Zr2IrPd (Amm2) by r²SCAN => Zr 4d PDOS per atom integrated over occupied states 3.0, centre of gravity of the occupied Zr 4d states with respect to the Fermi energy -2.54 eV, Ir 5d PDOS per atom integrated over occupied states 8.0, centre of gravity of the occupied Ir 5d states with respect to the Fermi energy -3.07 eV, Pd 4d PDOS per atom integrated over occupied states 9.2, centre of gravity of the occupied Pd 4d states with respect to the Fermi energy -3.96 eV
CuC10N2H8I2Cl2 (P-1) by r²SCAN+rVV10 => C 2p PDOS per atom integrated over occupied states 2.8, centre of gravity of the occupied C 2p states with respect to the top of the valence band -5.36 eV, I 5p PDOS per atom integrated over occupied states 4.9, centre of gravity of the occupied I 5p states with respect to the top of the valence band -1.73 eV, Cl 3p PDOS per atom integrated over occupied states 5.6, centre of gravity of the occupied Cl 3p states with respect to the top of the valence band -1.82 eV
PdTaTe5 (Cmcm) by r²SCAN+rVV10 => Te 5p PDOS per atom integrated over occupied states 4.1, centre of gravity of the occupied Te 5p states with respect to the Fermi energy -3.13 eV
CsOSe2U (P2_1/m) by r²SCAN+rVV10 => O 2p PDOS per atom integrated over occupied states 4.4, centre of gravity of the occupied O 2p states with respect to the top of the valence band -3.71 eV, Se 4p PDOS per atom integrated over occupied states 4.5, centre of gravity of the occupied Se 4p states with respect to the top of the valence band -1.72 eV
Rb2Se6Y2Zr (C2/m) by r²SCAN+rVV10 => Rb 4p PDOS per atom integrated over occupied states 6.0, centre of gravity of the occupied Rb 4p states with respect to the top of the valence band -10.62 eV, Y 4d PDOS per atom integrated over occupied states 1.8, Zr 4d PDOS per atom integrated over occupied states 2.5, Se 4p PDOS per atom integrated over occupied states 4.8, centre of gravity of the occupied Se 4p states with respect to the top of the valence band -1.79 eV
C14H16CuN4O5 (P-1) by r²SCAN+rVV10 => N 2p PDOS per atom integrated over occupied states 3.7, centre of gravity of the occupied N 2p states with respect to the top of the valence band -4.58 eV, H 1s PDOS per atom integrated over occupied states 0.6, centre of gravity of the occupied H 1s states with respect to the top of the valence band -6.06 eV, Cu 3d PDOS per atom integrated over occupied states 9.2, centre of gravity of the occupied Cu 3d states with respect to the top of the valence band -2.30 eV
BiInO6W (P-31c) by r²SCAN => In 5p PDOS per atom integrated over occupied states 0.7, centre of gravity of the occupied In 5p states with respect to the top of the valence band -4.21 eV, W 5d PDOS per atom integrated over occupied states 3.0, centre of gravity of the occupied W 5d states with respect to the top of the valence band -5.06 eV, O 2p PDOS per atom integrated over occupied states 4.9, centre of gravity of the occupied O 2p states with respect to the top of the valence band -3.15 eV
AlCa2MoO6 (P2_1/c) by r²SCAN+U => Al 3p PDOS per atom integrated over occupied states 0.7, centre of gravity of the occupied Al 3p states with respect to the top of the valence band -5.56 eV, Mo 4d PDOS per atom integrated over occupied states 3.6, centre of gravity of the occupied Mo 4d states with respect to the top of the valence band -5.13 eV, O 2p PDOS per atom integrated over occupied states 5.1, centre of gravity of the occupied O 2p states with respect to the top of the valence band -3.83 eV
Hf2V3Pt (R-3m) by r²SCAN => Hf 5d PDOS per atom integrated over occupied states 3.1, centre of gravity of the occupied Hf 5d states with respect to the Fermi energy -1.84 eV, V 3d PDOS per atom integrated over occupied states 4.0, centre of gravity of the occupied V 3d states with respect to the Fermi energy -1.40 eV, Pt 5d PDOS per atom integrated over occupied states 8.7, centre of gravity of the occupied Pt 5d states with respect to the Fermi energy -4.69 eV
BBaF2InO3 (P6_3/m) by r²SCAN => B 2p PDOS per atom integrated over occupied states 1.0, centre of gravity of the occupied B 2p states with respect to the top of the valence band -3.59 eV, O 2p PDOS per atom integrated over occupied states 5.0, centre of gravity of the occupied O 2p states with respect to the top of the valence band -2.04 eV, F 2p PDOS per atom integrated over occupied states 5.7, centre of gravity of the occupied F 2p states with respect to the top of the valence band -2.55 eV
Bi6IrRh (C2/m) by r²SCAN+rVV10 => Bi 6p PDOS per atom integrated over occupied states 3.1, centre of gravity of the occupied Bi 6p states with respect to the Fermi energy -2.70 eV
Ga5Sc4Si2 (P2/m) by r²SCAN => Si 3p PDOS per atom integrated over occupied states 3.0, centre of gravity of the occupied Si 3p states with respect to the Fermi energy -3.82 eV